- V2TiReS8 (Pmm2): optB86b-vdW net magnetic moment 0.1 μB/atom
- TiVMn2S8 (P-1), P-1 order with 67% unlike pairs: r2SCAN+rVV10 net magnetic moment 0.6 μB/atom